amorphous InGaZnO4 of low density (4.75 g/cm³), Ga atom (bonded to 4 O; 3.39 Å from the defect) at interstitial H (charge -1; as a hydroxyl; nearest metals Ga at 2.4 Å, Zn at 2.6 Å, In at 2.8 Å, Zn at 3.3 Å and Zn at 3.4 Å) by HSE06 on r2SCAN geometries (remark: such values missed their lab check; a learned potential made the glass; metals trap two of the electrons, and in HSE06 such forms are almost never as stable as charge +1; includes a lasting rearrangement of the glass) => ⁷¹Ga quadrupolar coupling constant C_Q 17.6 MHz